Computed values

formula & case & functional & remark & result \\
\hline
Si(111) with one H bonded to every outermost Si atom & etch step H2O2(g) → H2O (near the surface, with no covalent bond to it) + O (on its neighbour Si and the site's own Si), with the surface's Si-Si (the named bond) parted (the first reaction of H2O2 near the Si-Si back bond of (*Si)2Si(OH)2; once the site has reacted with 1 H2O), 1.15 nm² supercell & HSE06-D3(BJ)//r²SCAN+rVV10 & not checked against measurements & adsorption energy before reaction (negative if bound) -0.50 eV; reaction energy (from the separated reactants to the product) -5.37 eV \\
hydroxylated α-cristobalite SiO2(101) with 4.9 single silanols per nm² & reaction O-SiH(NMe2)2* + O3 → O-Si(NMe2)2(OOOH)* (oxidant's insertion; following O-H* + SiH(NMe2)3 → O-SiH(NMe2)2* + HNMe2; the grafted Si is bonded to one O of the surface), 1.63 nm² supercell & HSE06-D3(BJ)//r²SCAN+rVV10 & not checked against measurements & adsorption energy before reaction (negative if bound) -0.26 eV; reaction energy (from the separated reactants to the product) -3.73 eV; reaction energy (from the separated reactants to the product, at the best site found) -3.83 eV \\
m-HfO2(-111) surface with mixed hydroxylation, 2.3 bridging and 2.3 terminal OH per nm² & reaction O-H* + Hf(OtBu)4 → O-Hf(OtBu)3* + tBuOH (first ligand exchange), 1.31 nm² supercell & r²SCAN+rVV10 & not checked against measurements & adsorption energy before reaction (negative if bound) -3.45 eV; reaction energy (from the separated reactants to the separated products) -1.92 eV; reaction energy (from the separated reactants to the separated products, at the best site found) -2.49 eV; reaction energy (from the separated reactants to the adsorbed products, before desorption) -2.67 eV; desorption energy of the gaseous product 0.75 eV \\
uncovered monoclinic ZrO2(-111) & reaction HfCl4 → HfCl3* + Cl* (dissociative adsorption), 1.33 nm² supercell & HSE06-D3(BJ)//r²SCAN+rVV10 & not checked against measurements & adsorption energy before reaction (negative if bound) -3.71 eV; reaction energy (from the separated reactants to the product) -3.42 eV; reaction energy (from the separated reactants to the product, at the best site found) -3.71 eV \\
otherwise H-saturated Si(001)(2×1) & reaction AsH3(g) → AsH2* + H* (dissociative adsorption) at the two atoms of one dimer (bare Ge and bare Ge), 2.36 nm² supercell & ωB97M-V//r²SCAN+rVV10 with a CCSD(T) cluster correction & not checked against measurements & adsorption energy before reaction (negative if bound) -0.77 eV; reaction energy (from the separated reactants to the product) -2.11 eV \\
hydrogen-covered AlN(0001) & reaction NH3(g) + H* → NH2* + H2(g) (exchange with a surface group; the molecule's H atom bonds to the surface group's H atom, and the rest of the molecule stays on the surface) at a surface Al atom, H adatoms at 0.75 per surface atom, 1.00 nm² cell & r²SCAN+rVV10 & not checked against measurements & adsorption energy before reaction (negative if bound) -2.74 eV; reaction energy (from the separated reactants to the separated products) -1.56 eV; reaction energy (from the separated reactants to the adsorbed products, before desorption) -1.95 eV; desorption energy of the gaseous product 0.39 eV \\
pristine (10-10) facet of β-phase Si3N4 & etch step HCl(g) → Cl (on 1 Si) + H (on 1 N) (HCl splitting its H-Cl bond, starting over Si and N), cell area 1.32 nm² & r²SCAN+rVV10 & not checked against measurements & adsorption energy before reaction (negative if bound) -0.66 eV \\
clean GaAs(001)-c(4×4)β & reaction Zn(C2H5)2(g) → ZnC2H5* + C2H5* (dissociative adsorption) at the two atoms of one dimer (bare As and bare As), the dimer is the middle one of its block, 1.28 nm² cell & rev-vdW-DF2//r²SCAN+rVV10 & not checked against measurements & adsorption energy before reaction (negative if bound) -0.51 eV \\
GaN(10-10) surface without adsorbates & reaction In(CH3)3(g) → In(CH3)2* + CH3* (dissociative adsorption; In(CH3)2 goes to the N atom and CH3 to the Ga atom) at two bonded surface atoms (bare Ga and bare N), 1.32 nm² supercell & ωB97M-V//r²SCAN+rVV10 & not checked against measurements & adsorption energy before reaction (negative if bound) -1.87 eV; reaction energy (from the separated reactants to the product) -2.71 eV \\
chlorinated rutile TiO2(110) (2.6 terminal Cl/nm², 2.6 bridging Cl/nm²) & etch step *TiCl + HCl(g) → *TiCl-Cl + H (on 1 O) (HCl splitting its H-Cl bond), 1.15 nm² supercell & r²SCAN+rVV10 & not checked against measurements; includes the strain of a crowded layer; sensitive to the slab's thickness & adsorption energy before reaction (negative if bound) -0.68 eV \\
unrelaxed (coherent) Si0.75Ge0.25(001)-(2×1) layer with the in-plane lattice of Si, −1.0% strain, H-terminated surface & reaction GeH4(g) + H* → GeH3* + H2(g) (exchange with a surface group; the molecule's Ge atom gives one of its own H atoms to the leaving group, and takes the surface's) at a surface Si atom, 2.36 nm² supercell & rev-vdW-DF2//r²SCAN+rVV10 & not checked against measurements; one random arrangement of the alloy & adsorption energy before reaction (negative if bound) -0.19 eV \\
bare (0001) face of alpha-phase Al2O3 & ligand transfer O* + SO2Cl2 → O-SO2Cl* + Cl*, which hands Cl to a top Al atom (originally bonded to 3 O), 1.37 nm² supercell & rev-vdW-DF2//r²SCAN+rVV10 & not checked against measurements & adsorption energy before reaction (negative if bound) -0.96 eV; reaction energy (from the separated reactants to the product) -2.44 eV \\
Ge(110):Cl & reaction GeH4(g) + Cl* → GeH3* + HCl(g) (exchange with a surface group; the two bonds swap partners) at a surface Ge atom, 1.36 nm² supercell & ωB97M-V//r²SCAN+rVV10 & not checked against measurements; includes the strain of a crowded layer & adsorption energy before reaction (negative if bound) -0.21 eV; reaction energy (from the separated reactants to the separated products) -0.11 eV \\